Simulation summary

With DFT-r2SCAN, we obtain for TiOsBe2 in Fm-3m, no. 225 a formation enthalpy of -0.29 eV atom⁻¹. With DFT-HSE06, we obtain for Er2TeO6 in P42/mnm, no. 136 a formation enthalpy of -2.60 eV atom⁻¹. Calculations on CaMg2UN4 in I4/mmm, no. 139 with DFT-r2SCAN yield a phononic thermal conductivity κph parallel to the crystallographic a axis at 300 K from the BTE at the r2SCAN level of 6.96 W/m·K, a phonon thermal conductivity along b at 300 K from r²SCAN Boltzmann transport calculations of 6.96 W/m·K, a r2SCAN BTE lattice thermal conductivity along c at 300 K of 8.48 W/m·K, a phonon mean free path at which the normalized cumulative κL reaches 0.5 (BTE with r2SCAN, T = 300 K) of 58.6 nm, an isotopically pure average lattice thermal conductivity at 300 K (r2SCAN, BTE) of 7.50 W/m·K and a τ_4ph⁻¹/τ_tot⁻¹ for heat-carrying modes (r2SCAN-BTE, T = 300 K) of 10.8 %. Calculations on the (11-23) surface of NaLi3Sr2Cd12 in P-6m2, no. 187 with DFT-r2SCAN yield a surface energy γ of 0.64 J/m². Calculations on Pd7Zn in Fm-3m, no. 225 with DFT-r2SCAN yield a mass density of 11.44 g/cc, a formation energy ΔEcp relative to the most competing phases of 8 meV atom⁻¹, a cohesive energy of 3.95 eV atom⁻¹ and a DOS(EF) of 1.36 per eV per atom. Calculations on the (110) surface of MgRhP in P213, no. 198 with DFT-r2SCAN (remark: perhaps lowered by a distortion) yield a surface energy γ of 0.84 J/m². With DFT-r2SCAN, we obtain for K3Tl3Bi2 in Cmcm an elastic shear modulus of 6 GPa and a Young's modulus E of 17 GPa. Calculations on stannite-type Ag2ZnSnS4 with HSE06 with spin-orbit coupling yield a signed inversion gap at the HSE06 level (positive if normal, negative if inverted) of 1.32 eV, a HSE06+SOC band gap of 1.32 eV and a topological gap (HSE06) of 0.00 eV. With r2SCAN+rVV10, we obtain for BaCu2SnSe4 in Ama2, no. 40 an incompressibility of 44 GPa. Calculations on the (010) surface of Li2Tl2GeTe4 in Ibam, no. 72 with r2SCAN+rVV10 yield a surface energy γ of 0.23 J/m². Calculations on PmCuOSe in P4/nmm, no. 129 with DFT-HSE06 (remark: 4f levels left out) yield a theoretical bandgap energy of 2.52 eV. With r2SCAN+rVV10, we obtain for CaC2-type BaO2 a mass density of 5.74 g/cc, a formation energy ΔEcp relative to the most competing phases of -197 meV atom⁻¹ and a cohesive energy of 4.81 eV atom⁻¹. Experimentally, it has a density of 5.43 g/cm³ (tetragonal). Calculations on YTeSe in Cmcm, no. 63 with r2SCAN, intrinsic part, bands filled at 300 K (remark: two meshes differ by 40) yield an unconventional spin Hall conductivity (r²SCAN, spin polarisation along the spin flow) of 40 ħ/e S/cm. Calculations on TiZnGa2 in P4/mmm with DFT-r2SCAN yield an elastic shear modulus of 77 GPa and a Young's modulus E of 190 GPa. With r2SCAN, for one domain at 0 K, we obtain for Ca4ZnO5 in I4, no. 79 an absolute value of the piezoelectric charge constant d33 along the c axis of 7.7 pC/N. With DFT-PBEsol, we obtain for Sc4Bi3Se in Cmmm, no. 65 a mass density of 7.49 g/cc, a formation energy ΔEcp relative to the most competing phases of 42 meV atom⁻¹ and a DOS(EF) of 0.38 per eV per atom. With DFT-r2SCAN, we obtain for SrPtIn4 in Cmcm, no. 63 a charge-current spin polarization Pj (majority spin positive) of 0.00 %, a minimum plasma frequency over all directions of 3.83 eV, a largest plasma energy ħω_p along any direction of 5.61 eV, a ρλ of 18.3 10⁻¹⁶ Ω m², a minimum ρλ over the transport axes of 14.0 10⁻¹⁶ Ω m² and a (ρλ)_max (worst axis) of 25.1 10⁻¹⁶ Ω m². With r2SCAN+U, we obtain for Al2MoO6 in P42/mnm, no. 136 a relative weight of four-phonon processes in the scattering of heat-conducting phonons at 300 K (r2SCAN+U Boltzmann transport) of 4.1 % and a Δκ_lat/κ_lat on full isotopic enrichment of every element (r2SCAN+U, 300 K) of 2.2 %. With DFT-r2SCAN, we obtain for NdFe4Co in P-6m2 an elastic shear modulus of 62 GPa and a Young's modulus E of 159 GPa. With DFT-HSE06, we obtain for BaLuAgSe3 in Cmcm, no. 63 a theoretical smallest direct gap of 2.38 eV. With DFT-PBEsol, we obtain for LaRuSi3 in I4mm, no. 107 an electron-phonon-coupling-weighted log-average phonon energy of 21.9 meV, an intrinsic London penetration depth of 55 nm, a ξ_clean of 1125 nm and an electron–phonon coupling constant times mean square phonon energy of 287 meV². With r2SCAN with independent particles and HSE06's gap, at 589 nm, we obtain for Ga2S5 in C2/m, no. 12 an optical birefringence at λ = 589 nm (provided ħω is below the direct bandgap) of 1.292 and a sub-direct-gap refractive index n(589 nm) of 3.19. Calculations on TaNi4Al3 in R-3m, no. 166 with r2SCAN, quasi-harmonic to first order yield an average linear CTE at 300 K (r2SCAN) of 10.58 ppm/K, a mean αL (r²SCAN, 300–1000 K) of 11.3 ppm/K, an average Grüneisen parameter at 300 K (r2SCAN) of 1.90 and a (∂P/∂T)_V at 300 K (r2SCAN) of 5.83 MPa/K. With optB88-vdW, we obtain for BiAsTeSe2 in R3m, no. 160 a net magnetization of 0.00 μB/atom.